tetragonal Sc2GaSi2 (scandium gallium silicide) [P4/mbm] by PBEsol (remark: without LO-TO splitting) -> highest zone-center phonon frequency 446 cm⁻¹
rhombohedral B2 N1 P1 [R3m], +0.75% equibiaxial strain in (0001) by r²SCAN (remark: without LO-TO splitting) -> highest zone-center phonon frequency 1093 cm⁻¹
Ba2Ta2O7 [C2/m] by PBEsol (remark: without LO-TO splitting) -> highest zone-center phonon frequency 860 cm⁻¹
Ac2SeSBr2 [P-4m2], +1.5% biaxial strain in the (001) plane, other dimensions held by r2SCAN+D3(BJ) (remark: without LO-TO splitting) -> highest zone-center phonon frequency 211 cm⁻¹